Calculated properties

At the r2SCAN with spin–orbit coupling level, cubic ZrNi4Ir (space group F-43m, cubic) shows an orbital moments (spins along a, Zr) of -0.002 μB, an orbital moments (spins along a, Ni) of 0.006 μB and an orbital moments (spins along a, Ir) of 0.091 μB.
According to r2SCAN+rVV10, monoclinic PdIBr (space group P21/c, monoclinic) has an energy above hull of 0.0 meV/atom, a cohesive energy of 2.80 eV/atom, a density of 6.03 g/cm³ and a formation energy with spin-orbit coupling of -0.329 eV/atom.
At the r2SCAN+rVV10 level, monoclinic BaAgSbSe3 (space group C2/c, monoclinic) shows a formation energy of -0.98 eV/atom.
According to DFT (r2SCAN), Sr3Sn2N2 (space group I4/mmm) has a resistivity times mean free path along worst axis of 133 ×10⁻¹⁶ Ω m².